{"compound": "RhAsSe", "space_group": "P213", "method": "GGA-PBEsol", "remark": "without LO-TO splitting", "top optical phonon [cm-1]": 277}
{"compound": "MnPbAl2", "space_group": "I4/mmm", "method": "HISS", "net moment [μB/atom]": 1.07}
{"compound": "MoWSe2Te2", "space_group": "P3m1", "method": "HSE06 hybrid DFT", "calculated band gap [eV]": 1.00}
{"compound": "Ag5Sn", "space_group": "C2", "method": "HSE06 hybrid DFT", "remark": "doubtful: this method may have relaxed the cell to another structure than the given one; without LO-TO splitting", "top optical phonon [cm-1]": 153}